Simulation summary

Q: What does DFT (LDA) give for Bi_Zr in Zr₃MgN in Pm3̄m (1 out of 24) (remark: doubtful: it includes the strain energy of another functional's geometry)?
A: The energy of substitution is 2.99 eV.

Q: What does PET-OMat-S (machine-learned potential) give for ordered MgHf₀.₇₅Zr₀.₂₅Ni₂ in I4/mmm?
A: The GH is 44.82 GPa, the E_VRH is 119.5 GPa, the ω_max(Γ) of the simulation cell is 295.3 cm⁻¹, the enthalpy of mixing ΔH_mix from the P4/mmm end members MgZrNi₂ and MgHfNi₂ is -0.231 meV per atom, the Poisson's ratio (Voigt–Reuss–Hill average) is 0.333 and the polycrystalline longitudinal elastic wave velocity vl is 4.670 km s⁻¹.

Task: estimate the hybrid DFT (HSE06) result for CuPtSrAs₂ in P4/nmm.
Answer: near-Fermi-level density of states (DOS, window half-width ≈ 0.4 eV) 0.228 states/eV per atom

Task: estimate the DFT (PBEsol) result for BaHfAs2 in P63/mmc.
Answer: bulk modulus B 70 GPa

Task: estimate the hybrid DFT (HSE06) result for the (11-20) surface of La3Pd2Ag in R-3c (7.7 Å film) (remark: doubtful: the cells may differ in a second way, such as a distortion that only some of them made, so their differences needn't come from the stated change).
Answer: electron work function 2.83 eV

Q: What does DFT (PBEsol) give for Ge_Si in Ni₉NbSi₂ in P4/mmm (1 out of 8)?
A: The energy of substitution is 0.69 eV.

Task: estimate the DFT (r2SCAN) result for Hf5ZrSe8 in P1.
Answer: density 8.717 g cm⁻³, average nearest-neighbour interatomic distance 2.668 Å, a-axis lattice constant 7.279 Å, b lattice parameter 7.347 Å, c-axis lattice parameter 7.428 Å and average nearest-neighbor distance around Zr (CN = 6) 2.769 Å

Q: What does hybrid DFT (HSE06) give for a neutral Y-on-Sn antisite in Y6CoSn2 in P31m (27-atom cell, from the pure elements) (remark: doubtful: it includes the strain energy of another functional's geometry)?
A: The ΔEf is 2.08 eV.

Q: What does DFT (PBEsol) give for MoCr₇Ta₄ in Cmm2 (two dopants in close proximity)?
A: The near-Fermi-level density of states (DOS, window half-width ≈ 0.4 eV) is 1.048 states/eV per atom and the defect–defect interaction energy (negative if attractive) is -0.015 eV.

Q: What does hybrid DFT (HSE06) give for Cl substituting for O (site 3 of 3) in BaI2O6 in C2/c (1 in 24)?
A: The energy of substitution is 1.89 eV.

Q: What does DFT (LDA) give for a (110)-oriented AlLa₂Si surface in P2₁/m (10.0 Å slab) (remark: doubtful: it includes the strain energy of another functional's geometry)?
A: The surface energy σ is 1.23 J/m2.

Q: What does DFT (r2SCAN) give for RuSr₂KO₅ in Immm (remark: not the ground state)?
A: The maximum local spin moment is 1.731 Bohr magnetons.

Task: estimate the DFT (PBEsol) result for a (110) film of Ti2WRh (about 9 Å thick).
Answer: near-Fermi-level density of states (DOS, window half-width ≈ 0.2 eV) 1.098 states/eV per atom

Task: estimate the DFT (LDA) result for a 2D sheet of gray As (1L).
Answer: cleaving energy 0.52 J/m2

Q: What does rev-vdW-DF2 give for Br_O (4-fold site) in Sr2PbO4-type SnCd₂O₄ (1 out of 16) (remark: doubtful: it includes the strain energy of another functional's geometry)?
A: The energy of substitution is 2.96 eV.

Q: What does DFT (PBEsol) give for neutral Oᵢ in Ge₂Si₅C in Amm2 (supercell size: 32 atoms)?
A: The near-Fermi-level density of states (DOS, window half-width ≈ 0.4 eV) is 0.103 states/eV per atom.